CsRbCd2SbAs (space group P1) / hybrid DFT (HSE06) / volume per atom 34 Å³/atom
trigonal ordered Cd0.625Hg0.375S (space group P3m1), (11-20)-plane biaxial strain: -0.8% / DFT (r2SCAN) / volume per atom 26 Å³/atom
orthorhombic Re3Pt5 (space group Cmmm) / DFT (PBEsol) / volume per atom 15 Å³/atom
Ag7Ni2 (space group I4/mmm), started as Immm / PET-OMat-S (machine-learned potential) / volume per atom 16 Å³/atom
orthorhombic V3GeN (space group Cmcm) / DFT (PBEsol) / volume per atom 12 Å³/atom
tetragonal Ag5Al2 (space group I4/mmm), at 7.5 GPa / PET-OMat-S (machine-learned potential) / volume per atom 16 Å³/atom
BaHfTa2O8 (space group P-3m1) / hybrid DFT (HSE06) / volume per atom 18 Å³/atom
monoclinic SrMg3SnN4 (space group Cm) / MS-PBEl / volume per atom 14 Å³/atom